First-principles data

Within PBEsol, RbMgBi (P4/nmm) (-2.25% biaxial strain in the (110) plane) is found to have a wavenumber of the lowest-lying optical phonon at the Brillouin zone centre (negative if imaginary) of 51.44 cm-1.